Simulation summary

| Crystal | Space group | System | Theory | Remark | Result |
|---|---|---|---|---|---|
| Ge12 O48 Pb1 Si11 | No. 1 | - | r²SCAN | - | calculated density 3.75 g/cm3; formation energy ΔE_cp relative to the most competing phases 63 meV/atom; crystal binding energy relative to isolated atoms 5.53 eV/atom |
| Au1 Co1 Fe2 | No. 129 | - | r²SCAN | - | ΔE_f -0.1 eV/atom |
| C19 Hf26 Mo4 N13 Nb2 | No. 123 | - | r²SCAN | - | bulk elastic modulus 263 GPa |
| Al4 Hf1 Li2 Ti1 | No. 123 | - | r²SCAN | - | bulk elastic modulus 73 GPa |
| Be2 Se1 Te1 | No. 65 | - | r2SCAN+rVV10 | - | bulk elastic modulus 64 GPa |
| NaSbO₃·H₂O | No. 12 | - | r2SCAN+rVV10 | - | volume per atom 11 Å3/atom |
| GaCH₃Te | No. 149 | - | r2SCAN+rVV10 | - | magnetic moment 0.0 μB/atom |
| In3 Ir6 S4 Sb1 | No. 10 | - | HSE06 | - | magnetic moment 0.0 μB/atom |
| Cs1 In2 Te4 | No. 12 | - | r2SCAN+rVV10 | - | magnetic moment 0.0 μB/atom |
| Au1 Cu2 Zn3 | No. 71 | - | r²SCAN | - | modulus of rigidity (G) 34 GPa; elastic modulus (E) 95 GPa |
| TmAl26B54 | P6/mmm | - | r²SCAN | 4f moments left out | magnetic moment 0.0 μB/atom |
| LiMg2AlTe4 | Pmn21 | - | HSE06 | - | calculated band gap 3.2 eV |
| Co2Si | Pnma | (013) surface | r²SCAN | - | E_vac − E_F 4.8 eV |
| LuTi30C31 | R-3 | - | r²SCAN | - | magnetic moment 0.0 μB/atom |
| AcCdSbSe | Pmmn | - | r2SCAN+rVV10 | - | modulus of rigidity (G) 24 GPa; elastic modulus (E) 62 GPa |
| In3 Se6 Y1 | No. 146 | - | r²SCAN | - | electronic contribution to the dielectric constant from r2SCAN 9.41 |